First-principles data

compound & space group & case & method & remark & result \\
\hline
rhombohedral Bi2Te3 & R-3m & interstitial Au, with the pure elements as reservoirs & rev-vdW-DF2 with HSE06 band edges & a lower state may be missing; not checked against measurements & formation energy (EF = Eg/2) 0.83 eV; thermodynamically stable charge state at EF = E_VBM + Eg/2 1 e \\
Zn4SeS3 & P-43m & Mg interstitial, ordered alloy, elemental reference states for all atomic chemical potentials & r²SCAN with HSE06 band edges & a lower state may be missing; not checked against measurements & formation energy (EF = Eg/2) 0.62 eV; thermodynamically stable charge state at EF = E_VBM + Eg/2 2 e \\
HfZrO4 & P-1 & Ca on Hf's site, an ordered alloy, with the pure elements as reservoirs & r²SCAN with HSE06 band edges & not checked against measurements & formation energy (EF = Eg/2) 3.72 eV; thermodynamically stable charge state at EF = E_VBM + Eg/2 -2 e \\
tetragonal BaTiO3 & P4mm & interstitial Pd, with the pure elements as reservoirs & r²SCAN with HSE06 band edges & the perfect host is probably unstable at 0 K; a lower state may be missing; not checked against measurements & formation energy (EF = Eg/2) 2.95 eV; thermodynamically stable charge state at EF = E_VBM + Eg/2 2 e \\
rock-salt PbSe & - & K interstitial, using elemental reference phases for the atomic chemical potentials & DFT-HSE06 & a lower state may be missing; the guest may have taken a host atom's site; not checked against measurements & formation energy (EF = Eg/2) 0.78 eV; thermodynamically stable charge state at EF = E_VBM + Eg/2 1 e; formation energy E_f of the defect with charge +1 for a Fermi level at the top of the valence band 0.42 eV \\
AlGaSb2 & P-4m2 & Pd on the Ga site, ordered alloy, elemental reference states for all atomic chemical potentials & rev-vdW-DF2 with HSE06 band edges & a lower state may be missing; not checked against measurements & formation energy (EF = Eg/2) 1.22 eV; thermodynamically stable charge state at EF = E_VBM + Eg/2 -1 e \\
AlGa7As8 & F-43m & Mn on the Ga site, ordered alloy, Wyckoff position 4a, coordinated by 4 As at an average distance of 2.46 Å, chemical potentials referenced to the elemental phases & r²SCAN with HSE06 band edges & not checked against measurements & formation energy (EF = Eg/2) 0.49 eV; thermodynamically stable charge state at EF = E_VBM + Eg/2 -1 e \\
ZrSiO4 & I41/amd & interstitial Zn, with the pure elements as reservoirs & rev-vdW-DF2 with HSE06 band edges & a lower state may be missing; not checked against measurements & formation energy (EF = Eg/2) 2.55 eV; thermodynamically stable charge state at EF = E_VBM + Eg/2 2 e \\
InAl3As4 & P-43m & Bi on Al's site, an ordered alloy, with the pure elements as reservoirs & r²SCAN with HSE06 band edges & not checked against measurements & formation energy (EF = Eg/2) 2.59 eV; thermodynamically stable charge state at EF = E_VBM + Eg/2 0.00 e \\
Al3InP4 & P-43m & Rh on the In site, ordered alloy, elemental reference states for all atomic chemical potentials & DFT-HSE06 & a hybrid suits this metal reservoir poorly; not checked against measurements & formation energy (EF = Eg/2) 1.45 eV; thermodynamically stable charge state at EF = E_VBM + Eg/2 -1 e; formation energy E_f of the defect with charge +2 for a Fermi level at the top of the valence band 0.54 eV; formation energy E_f of the defect with charge +1 for a Fermi level at the top of the valence band 0.69 eV; formation energy E_f of the defect with charge 0 for a Fermi level at the top of the valence band 1.47 eV; formation energy E_f of the defect with charge -1 for a Fermi level at the top of the valence band 2.65 eV \\
zinc-blende BP & - & Mn interstitial, using elemental reference phases for the atomic chemical potentials & rev-vdW-DF2 with HSE06 band edges & a lower state may be missing; not checked against measurements & formation energy (EF = Eg/2) 3.54 eV; thermodynamically stable charge state at EF = E_VBM + Eg/2 1 e \\
orthorhombic Ta2Bi2SrO9 & Cmc21 & Mo on the Ta site, using elemental reference phases for the atomic chemical potentials & r²SCAN with HSE06 band edges & not checked against measurements & formation energy (EF = Eg/2) 2.99 eV; thermodynamically stable charge state at EF = E_VBM + Eg/2 1 e \\
Al7ScN8 & Cm & Sr on the Sc site, ordered alloy, elemental reference states for all atomic chemical potentials & rev-vdW-DF2 with HSE06 band edges & not converged with the cell's size; not checked against measurements & formation energy (EF = Eg/2) 4.97 eV; thermodynamically stable charge state at EF = E_VBM + Eg/2 -1 e \\
MgZnO2 & Pmc21 & C on O's site, an ordered alloy, on the 2a site with 2 Mg + 2 Zn neighbours at a mean 1.98 Å, with the pure elements as reservoirs & r²SCAN with HSE06 band edges & not checked against measurements & formation energy (EF = Eg/2) 8.32 eV; thermodynamically stable charge state at EF = E_VBM + Eg/2 0.00 e \\
B-Nb2O5 & C2/c & Ag interstitial, using elemental reference phases for the atomic chemical potentials & r²SCAN with HSE06 band edges & a lower state may be missing; not checked against measurements & formation energy (EF = Eg/2) 1.07 eV; thermodynamically stable charge state at EF = E_VBM + Eg/2 1 e \\
monoclinic As2Se3 & P21/c & Pd on As's site, on the 4e site with 3 Se neighbours at a mean 2.42 Å, with the pure elements as reservoirs & r²SCAN+rVV10 with HSE06 band edges & not checked against measurements & formation energy (EF = Eg/2) 0.90 eV; thermodynamically stable charge state at EF = E_VBM + Eg/2 0.00 e \\
Pb2ZrTiO6 & R3m & Be on Ti's site, with the pure elements as reservoirs & DFT-HSE06 & a hybrid suits this metal reservoir poorly; not checked against measurements & formation energy (EF = Eg/2) 3.98 eV; thermodynamically stable charge state at EF = E_VBM + Eg/2 -2 e; formation energy E_f of the defect with charge 0 for a Fermi level at the top of the valence band 6.88 eV; formation energy E_f of the defect with charge -2 for a Fermi level at the top of the valence band 7.90 eV \\
Zn7MgSe8 & F-43m & Au interstitial, ordered alloy, elemental reference states for all atomic chemical potentials & rev-vdW-DF2 with HSE06 band edges & a lower state may be missing; not checked against measurements & formation energy (EF = Eg/2) 2.06 eV; thermodynamically stable charge state at EF = E_VBM + Eg/2 1 e \\
Zn3MgSe4 & P-43m & C on the Mg site, ordered alloy, elemental reference states for all atomic chemical potentials & r²SCAN with HSE06 band edges & not checked against measurements & formation energy (EF = Eg/2) 7.77 eV; thermodynamically stable charge state at EF = E_VBM + Eg/2 1 e \\
zinc-blende ZnS & F-43m & K on the Zn site, using elemental reference phases for the atomic chemical potentials & r²SCAN with HSE06 band edges & not converged with the cell's size; not checked against measurements & formation energy (EF = Eg/2) 1.60 eV; thermodynamically stable charge state at EF = E_VBM + Eg/2 -1 e \\
BN & F-43m & Mn interstitial, using elemental reference phases for the atomic chemical potentials & DFT-HSE06 & a lower state may be missing; a hybrid suits this metal reservoir poorly; not checked against measurements & formation energy (EF = Eg/2) 12.02 eV; thermodynamically stable charge state at EF = E_VBM + Eg/2 1 e; formation energy E_f of the defect with charge +2 for a Fermi level at the top of the valence band 8.25 eV; formation energy E_f of the defect with charge +1 for a Fermi level at the top of the valence band 9.12 eV; formation energy E_f of the defect with charge 0 for a Fermi level at the top of the valence band 13.89 eV; formation energy E_f of the defect with charge -1 for a Fermi level at the top of the valence band 18.88 eV \\
rhombohedral AlLaO3 & - & Be on the La site, using elemental reference phases for the atomic chemical potentials & DFT-HSE06 & a hybrid suits this metal reservoir poorly; not checked against measurements & formation energy (EF = Eg/2) 5.10 eV; thermodynamically stable charge state at EF = E_VBM + Eg/2 -1 e; formation energy E_f of the defect with charge +1 for a Fermi level at the top of the valence band 6.53 eV; formation energy E_f of the defect with charge -1 for a Fermi level at the top of the valence band 7.84 eV \\
3R-MoS2 & R3m & Ce on Mo's site, with the pure elements as reservoirs & rev-vdW-DF2 with HSE06 band edges & not checked against measurements & formation energy (EF = Eg/2) 0.42 eV; thermodynamically stable charge state at EF = E_VBM + Eg/2 -2 e \\